DFT results

We ran DFT-PBEsol on triclinic Mo4Ag (space group P-1) and found that its average DOS within approximately ±0.4 eV of the Fermi level is 0.905 states/eV per atom.